First-principles data

Within DFT-PBE, Au4 Tm3 (R-3, rhombohedral) is found to have a shear elastic modulus of 30.3 GPa and an E of 82 GPa.